DFT results

compound  space group  case  method  RMS displacement of Fe along one axis at 0 K (r2SCAN+U) [Å]  RMS displacement of Fe along one axis at 298 K (r2SCAN+U) [Å]
Fe2O3  I41/amd  element: Fe  harmonic phonons (r2SCAN+U, with PBEsol+U's Born charges)  0.0394  0.07